Simulation summary

Formula & Symmetry & Method & Result \\
\hline
BiScS2 & C2/c & HSE06 with spin-orbit coupling & E_inv (HSE06, negative for inverted bands) -0.74 eV; HSE06+SOC band gap 0.00 eV; topological bandgap Eg,topo (HSE06) 0.00 eV \\
BiGeTe3 & P-31m & HSE06 with spin-orbit coupling & E_inv (HSE06, negative for inverted bands) 0.14 eV; HSE06+SOC band gap 0.14 eV; topological bandgap Eg,topo (HSE06) 0.00 eV \\
Sn2Te & Cmcm & HSE06 with spin-orbit coupling & E_inv (HSE06, negative for inverted bands) -1.11 eV; HSE06+SOC band gap 0.00 eV; topological bandgap Eg,topo (HSE06) 0.00 eV \\
Sb2Se & P-3m1 & HSE06 with spin-orbit coupling & E_inv (HSE06, negative for inverted bands) -1.09 eV \\